Computed values

Compound, Space group, System, Theory, Remark, Result
amorphous InGaZnO4 (cooled at 270 K/ps), -, "O atom (neighbours In at 2.03 Å (which has 5 O), In at 2.15 Å (5 O), In at 2.28 Å (6 O)), defect-free, quenched sample 8", HSE06 ΔSCF on r2SCAN geometries, not checked against measurements; a learned potential made the glass, oxygen 1s core-level binding energy minus its mean value in the film without defects -0.21 eV
amorphous In-Zn oxide (In:Zn = 2:1), -, "O atom (of a hydroxyl; neighbours In at 2.16 Å (which has 6 O), In at 2.30 Å (6 O); H at 0.984 Å; 0.98 Å from the defect) at interstitial H (charge -1; as a hydroxyl; nearest metals Zn at 2.2 Å, In at 2.6 Å, Zn at 2.9 Å, In at 3.1 Å and In at 3.1 Å)", HSE06 ΔSCF on r2SCAN geometries, "a learned potential made the glass; the structure isn't a minimum in HSE06; it may ionize in a larger cell; metals trap two of the electrons, and in HSE06 such forms are almost never as stable as charge +1; includes a lasting rearrangement of the glass; without the cell's charged background, about 0.2 eV higher per unit of positive charge", oxygen 1s core-level binding energy minus its mean value in the film without defects 1.17 eV
"bare cubic TaN(100), distorted", -, "O atom (in OH; bonded to H, and to Ta of the surface) of reacted acetic acid (split into C2H3O (on Ta) and OH (on Ta)), coverage 0.65 per nm²", r2SCAN ΔSCF on r2SCAN+rVV10 geometries, "not checked against measurements; the thin slab distorts; the surface is metastable, as it has a lower form; the slab is probably too thin, so it may be 0.4 eV off; other products may be lower", "binding-energy shift ΔEb of the O 1s photoemission peak after adding the work function of the surface without adsorbates, taking O attached to H and C in gas-phase AcOH as zero -5.45 eV; initial-state part of the O 1s shift (relative to O bonded to H and C in gaseous AcOH, after adding the adsorbate-free surface's work function) -2.03 eV; final-state (screening) part of the O 1s shift (relative to O bonded to H and C in gaseous AcOH, after adding the adsorbate-free surface's work function) -3.42 eV"
a-Al2O3/a-InGaZnO4 stack, -, O atom (bonded to 2 Al at 1.70 to 1.75 Å and 1 In at 2.15 Å; 0.5 Å into the amorphous InGaZnO4 from the interface) in a stack, r2SCAN ΔSCF on HSE06 geometries, atoms' shifts narrowly missed their lab check; one small model of the interface, O 1s core-level shift with respect to the mean binding energy in the a-InGaZnO4 interior -0.10 eV
"bare Si(100), with buckled dimers (p(2×2))", -, "O atom (bonded to C and Al, and to Si of the surface) of intact adsorbed AlMe2(OiPr), coverage 0.85 per nm²", HSE06 ΔSCF on r2SCAN+rVV10 geometries, "not checked against measurements; at best metastable, as a reacted form is lower", BE(O 1s) − BE(O 1s of O bonded to C and Al in AlMe2(OiPr) gas) 0.78 eV
cubic Y2O3, -, "oxygen–hydrogen complex (O_{i}–H_{i}), charge +1, atom: O with 1 O at 1.48 Å and 3 Y at 2.21 to 2.35 Å, bonded to the defect's own O", HSE06 ΔSCF on r2SCAN geometries, such values missed their lab check, O 1s core-electron binding energy shift (ΔCEBE) relative to the pristine lattice 3.21 eV
In-Zn-O in the amorphous phase (In:Zn at. ratio 1:1), -, "O atom (neighbours Zn at 1.98 Å (which has 4 O), Zn at 1.99 Å (4 O), In at 2.12 Å (6 O), In at 2.38 Å (6 O)), pristine, quenched model 3", HSE06 ΔSCF on r2SCAN geometries, not checked against measurements; a learned potential made the glass, oxygen 1s core-level binding energy minus its mean value in the film without defects -0.07 eV
amorphous SiO2 bearing 4.1 fluorine atoms per square nanometer, -, "O atom (in C2H4O; bonded to C, and to Si of the surface) of reacted MeCHO (inserted into a surface Si-O bond), coverage 0.69 × 10¹⁴ cm⁻²", PBEsol ΔSCF on r2SCAN+rVV10 geometries, "not checked against measurements; one small patch, and a learned potential made the glass; the surface is metastable, as it has a lower form; other products may be lower", core-level O 1s binding-energy shift (relative to O bonded to C in gaseous MeCHO) -0.08 eV
Si(001)/SiO2/HfO2 stack, -, O atom (bonded to 2 Si at 1.61 to 1.64 Å with an angle of 140°; 3.5 Å from the defect's centre; 0.8 Å into the amorphous SiO2 from the Si/SiO2 interface at the channel's lower face) at a Si dangling bond (backed by three Si) (charge 0; spin moment 1 μB; 0.7 Å into the Si from the Si/SiO2 interface at the channel's lower face) in a stack, HSE06 ΔSCF, atoms' shifts narrowly missed their lab check; one small model of the interface; the mean of any spin-split line, O 1s core-level shift (CLS) referenced to the mean binding energy within the a-SiO2 on the channel's upper side in the absence of the defect -0.78 eV
"HfO2 (monoclinic, (001) orientation) on SiO2 (amorphous)", -, O atom (bonded to 1 Si at 1.57 Å and 1 Hf at 1.94 Å with an angle of 162°; 2.8 Å from the defect's centre; 0.7 Å into the amorphous SiO2 from the interface) at an O vacancy (charge 0; 1.8 Å into the monoclinic HfO2 from the interface) in a stack, PBEsol ΔSCF on HSE06 geometries, atoms' shifts narrowly missed their lab check; one small model of the interface; includes this model's interface dipole, "O 1s XPS peak shift on the binding-energy scale, measured from the mean position inside the defect-free monoclinic-phase HfO2 -0.11 eV; frozen-orbital (initial-state) contribution to the O 1s BE shift relative to the mean line of the defect-free monoclinic HfO2 interior -0.82 eV; final-state relaxation contribution to the O 1s BE shift relative to the average for atoms inside pristine monoclinic HfO2 0.71 eV"
"amorphous multicomponent oxide with In, Ga and Zn cations in a mole ratio of 1:1:4", -, "O atom (neighbours Zn at 1.91 Å (which has 4 O), Zn at 1.93 Å (4 O), Zn at 2.02 Å (3 O), Zn at 2.14 Å (3 O); 2.83 Å from the defect) at an O vacancy (charge 0; the missing O was bonded to 4 Zn; nearest metals Zn at 1.7 Å, Zn at 1.9 Å, Zn at 1.9 Å, Zn at 3.0 Å and In at 3.4 Å)", r2SCAN ΔSCF, not checked against measurements; a learned potential made the glass, oxygen 1s core-level binding energy minus its mean value in the film without defects -0.46 eV
"amorphous multicomponent oxide with In, Ga and Zn cations in a mole ratio of 1:1:2", -, "O atom (of a hydroxyl; neighbours In at 2.08 Å (which has 5 O), In at 2.28 Å (4 O), Zn at 2.29 Å (5 O); H at 0.986 Å; 0.99 Å from the defect) at interstitial H (charge -1; as a hydroxyl; nearest metals Zn at 2.3 Å, In at 2.5 Å, In at 2.8 Å, Zn at 2.8 Å and Ga at 3.1 Å)", r2SCAN ΔSCF, "a learned potential made the glass; it may ionize in a larger cell; metals trap two of the electrons, and in HSE06 such forms are almost never as stable as charge +1; includes a lasting rearrangement of the glass; without the cell's charged background, about 0.2 eV higher per unit of positive charge", oxygen 1s core-level binding energy minus its mean value in the film without defects 1.12 eV
"ZrO2 (monoclinic, (001) orientation) on SiO2 (amorphous)", -, O atom (bonded to 1 Si at 1.62 Å and 2 Zr at 2.20 to 2.28 Å; at the interface) in a stack, PBEsol ΔSCF on HSE06 geometries, atoms' shifts narrowly missed their lab check; one small model of the interface, O 1s core-level shift relative to the mean binding energy inside the monoclinic ZrO2 0.76 eV; initial-state part of the O 1s shift (relative to the mean line inside the monoclinic ZrO2) -0.05 eV; final-state (screening) part of the O 1s shift (relative to the mean line inside the monoclinic ZrO2) 0.81 eV
Ga-Zn-O in the amorphous phase (Ga:Zn at. ratio 1:5), -, "O atom (neighbours Zn at 1.92 Å (which has 3 O), Zn at 1.95 Å (4 O), Zn at 2.01 Å (4 O), Zn at 2.20 Å (4 O)), pristine, quenched model 2", LAK ΔSCF on r2SCAN geometries, not checked against measurements; a learned potential made the glass, oxygen 1s core-level binding energy minus its mean value in the film without defects 0.30 eV
SiO2 film on the Si(001) substrate in model 4, -, "O atom (bonded to 2 Si at 1.62 to 1.66 Å with an angle of 132°; 3.5 Å from the defect's centre; 1.2 Å into the amorphous SiO2 from the interface) at a Si dangling bond (backed by three Si, a model of the Pb1 centre) (charge -1; 0.5 Å into the Si from the interface) in a stack", PBEsol ΔSCF on HSE06 geometries, atoms' shifts narrowly missed their lab check; one small model of the interface, "EB − ⟨EB⟩ for O 1s (average taken inside the amorphous SiO2 without the defect) -1.25 eV; initial-state component of the O 1s binding-energy shift, referenced to the average peak position inside the pristine a-SiO2 -0.48 eV; O 1s final-state shift, referenced to the mean peak position in the interior of the pristine amorphous SiO2 -0.77 eV"
rhombohedral LaAlO3, R-3c, "interstitial H, charge -1, atom: O with 2 Al at 1.92 Å and 4 La at 2.45 to 2.95 Å, 2.1 Å from the defect", HSE06 ΔSCF on r2SCAN geometries, such values missed their lab check, O 1s core-electron binding energy shift (ΔCEBE) relative to the pristine lattice -0.39 eV